bare Cu(111), reaction HfCp2Cl2 → Hf(C5H5)2Cl* + Cl* (HfCp2Cl2 = dichlorobis(cyclopentadienyl)hafnium) at a full inhibitor layer of acetylacetone (enol) (bound by Hacac → C5H7O2* + ½ H2; 2.7 per nm²), less one molecule per cell,, 1.48 nm² cell, gas at 10 Pa / transition-state theory on optB88-vdW//r2SCAN+rVV10 (remark: not checked against measurements; a lower path may exist; the inhibitors move aside, over an unknown barrier; the product can fall back, so it assumes a further step that takes 1 s; with estimated vibrations) / log10 of the net rate per site in s⁻¹, ignoring competing reactions (150 °C) -9.5 / log10 of the net rate per site in s⁻¹, ignoring competing reactions (250 °C) -10.2 / log10 of the net rate per site in s⁻¹, ignoring competing reactions (350 °C) -10.7
TiN(100) (clean surface), reaction [C4H9N]H* + Ru(EtCp)2 → [C4H9N]Ru(EtCp)* + EtCpH (Ru(EtCp)2 = bis(ethylcyclopentadienyl)ruthenium) at a full inhibitor layer of butylamine (bound by BuNH2 → C4H10N* + ½ H2; 5.6 per nm²), 1.78 nm² cell, gas at 10 Pa / transition-state theory on r2SCAN+rVV10 (remark: not checked against measurements; a structure isn't fully relaxed; from a constrained structure, not a true saddle; its electronic state is in doubt; the final products' energy is unknown; with estimated vibrations) / log10 of the net rate per site in s⁻¹, ignoring competing reactions (150 °C) -80.7 / log10 of the net rate per site in s⁻¹, ignoring competing reactions (250 °C) -65.5 / log10 of the net rate per site in s⁻¹, ignoring competing reactions (350 °C) -55.1
bare Mo(110), reaction [C5H4N]* + Mo(CO)6 → [C5H4N]Mo(CO)5* + CO at a full inhibitor layer of pyridine (bound by pyridine → C5H4N* + ½ H2; 4.6 per nm²), 1.54 nm² cell, gas at 10 Pa / transition-state theory on rev-vdW-DF2//r2SCAN+rVV10 (remark: not checked against measurements; a higher saddle may lie on the way; from a constrained structure, not a true saddle; with estimated vibrations) / log10 of the net rate per site in s⁻¹, ignoring competing reactions (150 °C) -39.3 / log10 of the net rate per site in s⁻¹, ignoring competing reactions (250 °C) -32.5 / log10 of the net rate per site in s⁻¹, ignoring competing reactions (350 °C) -27.8
a-MoO₃ surface (4.1 OH nm⁻²) representing the native oxide of molybdenum, reaction MoCl5 → MoCl4* + Cl* at a full inhibitor layer of butanethiol (bound by BuSH + OH* → C4H9S* + H2O; 4.1 per nm²), 1.46 nm² cell, gas at 10 Pa / transition-state theory on optB88-vdW//r2SCAN+rVV10 (remark: not checked against measurements; a product has no bond to the surface, and might desorb; a surface atom is drawn up, over an unknown barrier; includes a rearrangement of the surface; may be too low, as electrons probably enter the slab's coarsely sampled conduction band; no saddle was found; one patch of a glass that a learned potential made; other bonds change too; the product can fall back, so it assumes a further step that takes 1 s; the products lie above the transition state; with estimated vibrations) / log10 of the net rate per site in s⁻¹, ignoring competing reactions (250 °C) -6.1 / log10 of the net rate per site in s⁻¹, ignoring competing reactions (400 °C) -7.8 / log10 of the net rate per site in s⁻¹, ignoring competing reactions (550 °C) -8.8